Simulation summary

The arsenic-arsenic pair (As_Si–As_Si) in Si-I was studied in HSE, where its association energy for As_Si^{•} + As_Si^{•} -> (As_Si–As_Si)^{••} (> 0 is attractive) equals -0.72 eV, its association energy for As_Si^{•} + As_Si^{•} + e⁻ -> (As_Si–As_Si)^{•} (> 0 is attractive) equals -0.14 eV and its association energy for As_Si^{•} + As_Si^{•} + 2 e⁻ -> (As_Si–As_Si)^{×} (> 0 is attractive) equals 0.16 eV. Within r2SCAN+rVV10, a random solid solution of HgTe0.619S0.381 (P3221, No. 154) is found to have a mean Hg–S NN distance of 2.43 angstrom and a mean Hg–Te NN distance of 2.69 angstrom. Within r2SCAN with HSE06 band edges, zinc-site chromium (Cr_Zn) in defect chalcopyrite ZnGa2S4 (in the growth that favours it most) is found to have a defect formation energy of the +3 charge state for EF at the valence band edge of 0.10 eV, a defect formation energy of the +2 charge state for EF at the valence band edge of -0.73 eV, a defect formation energy of the +1 charge state for EF at the valence band edge of -0.33 eV, a defect formation energy of the 0 charge state for EF at the valence band edge of 0.96 eV and a defect formation energy of the -1 charge state for EF at the valence band edge of 3.53 eV. Within r2SCAN+rVV10 with HSE06 band edges, a selenium vacancy (V_Se) in monoclinic Ag1 As3 Rb2 Se6 (P21/c, No. 14) (site 4e at 0.25 0.58 0.96) (remark: further charges may be stable) is found to have a (+2/0) thermodynamic transition level above the valence band edge of 0.24 eV and a (+2/0) thermodynamic transition level below the conduction band edge of 1.90 eV. orthorhombic Ba1 Bi2 S4(100) surface (Cmcm, No. 63) (Ba1 Bi2 S4-terminated, with Ba1 Bi2 S4 beneath, from the bulk band edges) was studied in r2SCAN+rVV10, where its electron affinity (EA) equals 3.91 eV. rhombohedral Ge3 Sn1 Te4(01-12) surface (R3m, No. 160) (terminated by half a plane of Te, with Ge beneath and, on the other side, terminated by half a plane of Te, with 2 Ge beneath) was studied in r2SCAN+rVV10, where its γ_avg equals 0.53 J m⁻² and its isotropic part of the mean tensile surface stress equals 0.7 N/m. The (100) surface of Ca2Ru3O8 (C2/m) (ending in Ca over 2 O, from the bulk band edges) was studied in r²SCAN, where its ionization potential (IP) equals 2.88 eV. Within r2SCAN with HSE06 band edges, Si on Al's site in Sr6Al7O16F (I-42d) (site 16e at 0.02 0.73 0.39) is found to have a (+1/0) thermodynamic transition level above the valence band edge of 5.17 eV and a (+1/0) thermodynamic transition level below the conduction band edge of 0.09 eV.